Simulation summary

crystal	space group	system	functional	ionization potential [eV]
GaAcF6	R-3m	(11-20) surface plane, slab thickness = 10.7 Å	HISS	11.6